Compound & Symmetry & System & Method & Remark & Highest zone-center phonon [cm-1] \\
\hline
Al1 N7 Y6 & #139 & - & PET-OMat-S (machine-learned potential) & without LO-TO splitting & 786 \\
C4H12I4N2 & #2 & at a pressure of 3 GPa & HSE06 hybrid DFT & without LO-TO splitting & 3293 \\
Bi2 Ca1 Tl2 & #194 & - & HSE06 hybrid DFT & without LO-TO splitting & 149 \\
Ba6 Ni1 Zn1 & #163 & - & PET-OMat-S (machine-learned potential) & without LO-TO splitting & 108 \\